First-principles data

tetragonal germanium dioxide, substitutional arsenic impurity at the germanium site, charge 0, spin 1/2, about D2h symmetry, nucleus: Ge with 6 O at 1.87 to 1.92 Å, 2.9 Å from the atom with the most spin, mean of 2 alike / DD-PBE0 on HSE06 geometries (remark: this charge is never the stable one; the sign means little, as η is near 1) / ⁷³Ge quadrupolar coupling constant: 17.7 MHz